{"formula": "amorphous SiO2 with 4.1 OH per nm²", "case": "Si atom (in a molecule with no bond to the surface; bonded to 2 H and 2 N) of intact adsorbed SiH2(NHtBu)2, coverage 0.69 per nm²", "xc": "r²SCAN ΔSCF on r²SCAN+rVV10 geometries", "remark": "not checked against measurements; one small patch, and a learned potential made the glass; the surface is metastable, as it has a lower form", "core-level Si 2p3/2 binding-energy shift (relative to Si bonded to 2 H and 2 N in gaseous SiH2(NHtBu)2) [eV]": 0.15, "initial-state part of the Si 2p3/2 shift (relative to Si bonded to 2 H and 2 N in gaseous SiH2(NHtBu)2) [eV]": 0.90, "final-state (screening) part of the Si 2p3/2 shift (relative to Si bonded to 2 H and 2 N in gaseous SiH2(NHtBu)2) [eV]": -0.75}
{"formula": "clean Ge(100)-p(2×2) with buckled dimers", "case": "Si atom (bonded to N and 3 C) of intact adsorbed SiMe3(NMe2), surface coverage 0.78 nm⁻²", "xc": "HSE06 ΔSCF on r²SCAN+rVV10 geometries", "remark": "not checked against measurements", "Si 2p3/2 core-level shift relative to Si bonded to N and 3 C in gas-phase SiMe3(NMe2) [eV]": 0.40}
{"formula": "clean a-InGaZnO₄ slab", "case": "Si atom (bonded to 2 H and N, and to O of the surface) of intact adsorbed SiH3(NiPr2), surface coverage 0.86 nm⁻²", "xc": "PBEsol ΔSCF on r²SCAN+rVV10 geometries", "remark": "not checked against measurements; one small patch, and a learned potential made the glass; partly dissociated, with a bond stretched by over 18%; at best metastable, as a reacted form is lower; a bond of the surface opens", "Si 2p3/2 binding energy shift relative to Si bonded to 3 H and N in gas-phase SiH₃(NiPr₂) [eV]": 0.73}
{"formula": "bare Cu(111) slab", "case": "Si atom (bonded to 3 H, and to 3 Cu of the surface) of intact adsorbed SiH3, surface coverage 1.14 nm⁻²", "xc": "r²SCAN ΔSCF on r²SCAN+rVV10 geometries", "remark": "not checked against measurements", "ΔE_B(Si 2p3/2) relative to Si bound to 4 H in SiH₄(g), with the adsorbate-free work function φ added to the Fermi-referenced E_B [eV]": -2.67, "initial-state Si 2p3/2 binding energy shift (vs. Si bound to 4 H in gaseous SiH₄, work function of the adsorbate-free surface added) [eV]": 0.88, "final-state (FS) term of the Si 2p3/2 CLS (ref. Si bound to 4 H in SiH₄ gas, adsorbate-free surface WF added) [eV]": -3.55}
{"formula": "bare Ru(0001)", "case": "Si atom (in C2H6ClSi; bonded to 2 C and Cl, and to 2 Ru of the surface) of reacted SiMe2Cl2 (split into C2H6ClSi (on Ru) and Cl (on Ru)), coverage 0.99 per nm²", "xc": "PBEsol ΔSCF on r²SCAN+rVV10 geometries", "remark": "not checked against measurements; other products may be lower", "core-level Si 2p3/2 binding-energy shift (relative to Si bonded to 2 C and 2 Cl in gaseous SiMe2Cl2, after adding the adsorbate-free surface's work function) [eV]": -2.61}
{"formula": "Si₀.₅Ge₀.₅(100)-(2×1) slab whose dimer atoms each carry one H", "case": "Si atom (in F2Si; bonded to 2 F, and to Si and Ge of the surface) of reacted SiF2 (inserted into a surface Ge-Si bond), surface coverage 0.82 nm⁻²", "xc": "PBEsol ΔSCF on r²SCAN+rVV10 geometries", "remark": "not checked against measurements; one random arrangement of the alloy; other products may be lower", "Si 2p3/2 CLS relative to Si coordinated to 2 F in an isolated SiF₂ molecule [eV]": -4.00}
{"formula": "clean RuAl(110) slab", "case": "Si atom (in Cl2Si; bonded to 2 Cl, and to 2 Ru of the surface) of reacted SiHCl3 (split into Cl2Si (on Ru), H (on Ru) and Cl (on Al and Ru)), surface coverage 1.00 nm⁻²", "xc": "RPBE ΔSCF on r²SCAN+rVV10 geometries", "remark": "not checked against measurements; other products may be lower", "Si 2p3/2 binding energy shift vs. gaseous SiHCl₃ (reference Si bonded to H and 3 Cl) after adding the work function of the surface without the adsorbate [eV]": -4.48}
{"formula": "bare α-Al2O3(0001)", "case": "Si atom (in Cl2HSi; bonded to H and 2 Cl, and to O of the surface) of reacted SiHCl3 (split into Cl2HSi (on Al and O) and Cl (on Al)), coverage 0.73 per nm²", "xc": "HSE06 ΔSCF on r²SCAN+rVV10 geometries", "remark": "not checked against measurements; other products may be lower", "Si 2p3/2 core-level binding energy shift ΔE_B referenced to Si coordinated by H and 3 Cl in the free SiHCl₃ molecule [eV]": -1.04}
{"formula": "Mo(110), with half a layer of O in threefold hollows (2×1)", "case": "Si atom (in C6H15O3Si; bonded to 3 O, and to O of the surface) of reacted Si(OEt)4 (split into C6H15O3Si (on Mo and O) and C2H5O (on Mo)), coverage 0.89 per nm²", "xc": "RPBE ΔSCF on r²SCAN+rVV10 geometries", "remark": "not checked against measurements; other products may be lower", "core-level Si 2p3/2 binding-energy shift (relative to Si bonded to 4 O in gaseous Si(OEt)4, after adding the adsorbate-free surface's work function) [eV]": 0.06}
{"formula": "bare Ir(111)", "case": "Si atom (bonded to H and 3 N) of intact adsorbed SiH(NMe2)3, coverage 0.98 per nm²", "xc": "r²SCAN ΔSCF on r²SCAN+rVV10 geometries", "remark": "not checked against measurements; at best metastable, as a reacted form is lower", "core-level Si 2p3/2 binding-energy shift (relative to Si bonded to H and 3 N in gaseous SiH(NMe2)3, after adding the adsorbate-free surface's work function) [eV]": 0.55, "initial-state part of the Si 2p3/2 shift (relative to Si bonded to H and 3 N in gaseous SiH(NMe2)3, after adding the adsorbate-free surface's work function) [eV]": 2.71, "final-state (screening) part of the Si 2p3/2 shift (relative to Si bonded to H and 3 N in gaseous SiH(NMe2)3, after adding the adsorbate-free surface's work function) [eV]": -2.16}
{"formula": "Si-terminated bare CoSi₂(111) surface (outermost trilayer Si-Co-Si)", "case": "Si atom (bonded to 2 H and 2 I) of intact adsorbed SiH2I2, surface coverage 0.91 nm⁻²", "xc": "r²SCAN ΔSCF on r²SCAN+rVV10 geometries", "remark": "not checked against measurements; at best metastable, as a reacted form is lower", "Si 2p3/2 core-electron binding energy shift (ΔCEBE) from Si attached to 2 H and 2 I in an isolated SiH₂I₂ molecule after adding the work function of the surface without adsorbate [eV]": -1.70, "initial-state Si 2p3/2 binding-energy shift vs. Si bound to 2 H and 2 I in SiH₂I₂(g), with the adsorbate-free surface's work function added [eV]": 0.93, "final-state (screening) part of the Si 2p3/2 shift (relative to Si bonded to 2 H and 2 I in gaseous SiH2I2, after adding the adsorbate-free surface's work function) [eV]": -2.63}
{"formula": "bare Pnma-NiSi(010) (shortest cell edge along b)", "case": "Si atom (bonded to 3 H and N, and to 2 Ni of the surface) of intact adsorbed trisilylamine, surface coverage 0.89 nm⁻²", "xc": "r²SCAN ΔSCF on r²SCAN+rVV10 geometries", "remark": "not checked against measurements; the thin slab distorts; the surface is metastable, as it has a lower form; partly dissociated, with a bond stretched by over 18%; at best metastable, as a reacted form is lower", "shift in Si 2p3/2 binding energy from that of Si bonded to 3 H and N in SiH₃(NSi₂H₆) vapor, after adding the surface's pre-adsorption work function [eV]": -1.33, "initial-state part of the Si 2p3/2 shift (relative to Si bonded to 3 H and N in gaseous SiH3(NSi2H6), after adding the adsorbate-free surface's work function) [eV]": 1.66, "final-state (screening) part of the Si 2p3/2 shift (relative to Si bonded to 3 H and N in gaseous SiH3(NSi2H6), after adding the adsorbate-free surface's work function) [eV]": -2.99}
{"formula": "amorphous Si₃N₄ with areal densities of 4.3 × 10¹⁴ NH₂/cm² and 4.3 × 10¹⁴ NH/cm²", "case": "Si atom (bonded to 4 Cl, and to N of the surface) of intact adsorbed SiCl4, surface coverage 0.86 nm⁻²", "xc": "HSE06 ΔSCF on r²SCAN+rVV10 geometries", "remark": "not checked against measurements; one small patch, and a learned potential made the glass; the surface is metastable, as it has a lower form; a bond of the surface opens", "Si 2p3/2 CLS relative to Si coordinated to 4 Cl in an isolated SiCl₄ molecule [eV]": -3.41}
{"formula": "clean TiN(100) slab", "case": "Si atom (bonded to O and 3 C) of intact adsorbed SiMe3(OMe), surface coverage 0.86 nm⁻²", "xc": "RPBE ΔSCF on r²SCAN+rVV10 geometries", "remark": "not checked against measurements; the hole is probably overscreened in this small cell", "core-level Si 2p3/2 binding-energy shift (relative to Si bonded to O and 3 C in gaseous SiMe3(OMe), after adding the adsorbate-free surface's work function) [eV]": -0.90}
{"formula": "clean NiAl(110) slab", "case": "Si atom (in SiH3; bonded to 3 H, and to 2 Ni of the surface) of reacted SiH3Cl (split into SiH3 (on Ni) and Cl (on Al and Ni)), surface coverage 1.08 nm⁻²", "xc": "RPBE ΔSCF on r²SCAN+rVV10 geometries", "remark": "not checked against measurements; other products may be lower", "shift in Si 2p3/2 binding energy from that of Si bonded to 3 H and Cl in SiH₃Cl vapor, after adding the surface's pre-adsorption work function [eV]": -3.63}
{"formula": "Si(100)-(2×1), with one OH and one H on each dimer, and every OH on the same side of the row", "case": "Si atom (in C3H9Si; bonded to 3 C, and to O of the surface) of the adsorbed product of the step O-H* + SiMe3(NMe2) → O-SiMe3* + HNMe2, coverage 0.85 per nm²", "xc": "r²SCAN ΔSCF on r²SCAN+rVV10 geometries", "remark": "not checked against measurements; the product may have lower forms", "Si 2p3/2 core-level shift relative to Si bonded to N and 3 C in gas-phase SiMe3(NMe2) [eV]": -0.50, "initial-state part of the Si 2p3/2 shift (relative to Si bonded to N and 3 C in gaseous SiMe3(NMe2)) [eV]": 0.61, "final-state (screening) part of the Si 2p3/2 shift (relative to Si bonded to N and 3 C in gaseous SiMe3(NMe2)) [eV]": -1.11}
{"formula": "HfO₂(-111) (monoclinic, clean surface)", "case": "Si atom (in Cl3Si; bonded to 3 Cl, and to O of the surface) of reacted SiCl4 (split into Cl3Si (on Hf and O) and Cl (on Hf)), surface coverage 0.76 nm⁻²", "xc": "r²SCAN ΔSCF on r²SCAN+rVV10 geometries", "remark": "not checked against measurements; other products may be lower", "Si 2p3/2 CLS relative to Si coordinated to 4 Cl in an isolated SiCl₄ molecule [eV]": -1.17, "initial-state contribution to the Si 2p3/2 core-level shift relative to Si bonded to 4 Cl in gas-phase SiCl₄ [eV]": -0.12, "electronic relaxation part of the silicon 2p3/2 XPS shift, referenced to Si attached to 4 Cl in SiCl₄ vapour [eV]": -1.05}
{"formula": "clean AlN(10-10) slab", "case": "Si atom (bonded to 4 F) of intact adsorbed SiF4, surface coverage 1.08 nm⁻²", "xc": "PBEsol ΔSCF on r²SCAN+rVV10 geometries", "remark": "not checked against measurements; at best metastable, as a reacted form is lower; less sure, as electrons probably drifted into a level that the hole pulls down", "Si 2p3/2 CLS relative to Si coordinated to 4 F in an isolated SiF₄ molecule [eV]": -0.43}
{"formula": "monoclinic ZrO₂(-111) hydroxylated to 4.5 bridged OH groups/nm²", "case": "Si atom (in C3H9Si; bonded to 3 C, and to O of the surface) of reacted SiMe3Cl (split into C3H9Si (on O) and Cl (on Zr)), surface coverage 0.75 nm⁻²", "xc": "PBEsol ΔSCF on r²SCAN+rVV10 geometries", "remark": "not checked against measurements; other products may be lower", "Si 2p3/2 BE shift referenced to Si attached to 3 C and one Cl in chlorotrimethylsilane vapor [eV]": -0.97}
{"formula": "bare W(110)", "case": "Si atom (bonded to 2 N and 2 C) of intact adsorbed SiMe2(NMe2)2, coverage 0.88 per nm²", "xc": "PBEsol ΔSCF on r²SCAN+rVV10 geometries", "remark": "not checked against measurements; at best metastable, as a reacted form is lower; the hole is probably overscreened in this small cell", "core-level Si 2p3/2 binding-energy shift (relative to Si bonded to 2 N and 2 C in gaseous SiMe2(NMe2)2, after adding the adsorbate-free surface's work function) [eV]": 0.95}
{"formula": "bare cubic TaN(100), distorted", "case": "Si atom (in C3H9Si; bonded to 3 C, and to Ta of the surface) of reacted SiMe3Cl (split into C3H9Si (on Ta) and Cl (on Ta)), coverage 0.65 per nm²", "xc": "PBEsol ΔSCF on r²SCAN+rVV10 geometries", "remark": "not checked against measurements; the thin slab distorts; the surface is metastable, as it has a lower form; the slab is probably too thin, so it may be 0.4 eV off; other products may be lower", "Si 2p3/2 XPS chemical shift vs. Si bonded to 3 C and Cl in TMCS vapor with the work function of the adsorbate-free surface added [eV]": -4.00}
{"formula": "bare Co(0001)", "case": "Si atom (in H4Si2; bonded to 2 H and Si, and to 3 Co of the surface; one of 2 alike) of reacted Si2H6 (split into H4Si2 (on Co) and 2 × H (on Co)), coverage 1.19 per nm²", "xc": "RPBE ΔSCF on r²SCAN+rVV10 geometries", "remark": "not checked against measurements; other products may be lower", "vacuum-referenced Si 2p3/2 binding-energy shift (work function of the adsorbate-free surface added) vs. gas-phase Si₂H₆ (Si bonded to 3 H and Si) [eV]": -2.36}